Task: estimate the DFT (r2SCAN) result for H at an interstitial site in amorphous In-Sb oxide (In:Sb = 5:1 at. ratio) (charge -1, as a hydroxyl whose O is bonded to In at 2.11 Å, In at 2.33 Å, In at 2.46 Å, with the next O 1.7 Å from H) (remark: a learned potential made the glass; this method's wavenumbers just missed their lab check).
Answer: harmonic ν(O-H) 3091 cm-1, r(O–H) 0.999 Å and q_Bader(H) 0.62 e

Q: What does DFT (r2SCAN) give for interstitial H in amorphous In-Sc oxide (In:Sc = 5:1) (charge +1, as a hydroxyl whose O is bonded to In at 2.21 Å, Sc at 2.25 Å, In at 2.34 Å, with the next O 1.73 Å from H) (remark: a learned potential made the glass; this method's wavenumbers just missed their lab check)?
A: The harmonic ν(O-H) is 3290 cm-1, the r(O–H) is 0.984 Å and the q_Bader(H) is 0.59 e.

Q: What does DFT (r2SCAN) give for interstitial H in amorphous In-W oxide (In:W = 5:1) (charge -1, as a hydroxyl whose O is bonded to In at 2.23 Å, W at 2.31 Å, with the next O 1.74 Å from H) (remark: a learned potential made the glass; this method's wavenumbers just missed their lab check)?
A: The harmonic ν(O-H) is 3134 cm-1, the r(O–H) is 0.994 Å and the q_Bader(H) is 0.60 e.

Q: What does DFT (r2SCAN) give for H at an interstitial site in amorphous Sn-Zn oxide (Sn:Zn = 1:2 at. ratio) (charge -1, as a hydroxyl whose O is bonded to Sn at 2.04 Å, Zn at 2.10 Å, with the next O 1.5 Å from H) (remark: a learned potential made the glass; this method's wavenumbers just missed their lab check)?
A: The harmonic ν(O-H) is 2952 cm-1, the r(O–H) is 0.998 Å and the q_Bader(H) is 0.62 e.

Q: What does DFT (r2SCAN) give for H at an interstitial site in amorphous In-W oxide (In:W = 14:1 at. ratio) (charge +1, as a hydroxyl whose O is bonded to In at 2.09 Å, In at 2.28 Å, In at 2.30 Å, with the next O 1.65 Å from H) (remark: a learned potential made the glass; this method's wavenumbers just missed their lab check)?
A: The harmonic ν(O-H) is 3016 cm-1, the r(O–H) is 0.999 Å and the q_Bader(H) is 0.62 e.

Task: estimate the DFT (r2SCAN) result for H at an interstitial site in amorphous In-Mg oxide (In:Mg = 5:1 at. ratio) (charge -1, as a hydroxyl whose O is bonded to In at 2.21 Å, In at 2.27 Å, In at 2.32 Å, with the next O 1.59 Å from H) (remark: a learned potential made the glass; this method's wavenumbers just missed their lab check).
Answer: harmonic ν(O-H) 3277 cm-1, r(O–H) 0.984 Å and q_Bader(H) 0.58 e

Q: What does DFT (r2SCAN) give for H at an interstitial site in amorphous Ga-Sn oxide (Ga:Sn = 1:1 at. ratio) (charge -1, as a hydroxyl whose O is bonded to Ga at 1.95 Å, Sn at 2.16 Å, with the next O 1.67 Å from H) (remark: a learned potential made the glass; this method's wavenumbers just missed their lab check)?
A: The harmonic ν(O-H) is 2940 cm-1, the r(O–H) is 1.004 Å and the q_Bader(H) is 0.63 e.

Q: What does DFT (r2SCAN) give for interstitial H in amorphous In2O3 (in cells of 150 atoms) (charge +1, as a hydroxyl whose O is bonded to In at 2.15 Å, In at 2.23 Å, In at 2.24 Å, with the next O 1.73 Å from H) (remark: a learned potential made the glass; this method's wavenumbers just missed their lab check)?
A: The harmonic ν(O-H) is 3074 cm-1, the r(O–H) is 0.998 Å and the q_Bader(H) is 0.61 e.

Task: estimate the DFT (r2SCAN) result for H at an interstitial site in amorphous In-Si oxide (In:Si = 5:1 at. ratio) (charge -1, as a hydroxyl whose O is bonded to In at 2.10 Å, In at 2.11 Å, with the next O 2.57 Å from H) (remark: a learned potential made the glass; this method's wavenumbers just missed their lab check).
Answer: harmonic ν(O-H) 3296 cm-1, r(O–H) 0.982 Å and q_Bader(H) 0.51 e

Q: What does DFT (r2SCAN) give for interstitial H in amorphous In-W-Zn oxide (In:W:Zn = 3:1:2) (charge +1, as a hydroxyl whose O is bonded to Zn at 2.06 Å, In at 2.19 Å, In at 2.65 Å, with the next O 2.34 Å from H) (remark: a learned potential made the glass; this method's wavenumbers just missed their lab check)?
A: The harmonic ν(O-H) is 3681 cm-1, the r(O–H) is 0.971 Å and the q_Bader(H) is 0.59 e.

Q: What does DFT (r2SCAN) give for interstitial H in amorphous In-Si oxide (In:Si = 14:1) (charge +1, as a hydroxyl whose O is bonded to In at 2.24 Å, In at 2.27 Å, In at 2.37 Å, with the next O 2.07 Å from H) (remark: a learned potential made the glass; this method's wavenumbers just missed their lab check)?
A: The harmonic ν(O-H) is 3600 cm-1, the r(O–H) is 0.973 Å and the q_Bader(H) is 0.58 e.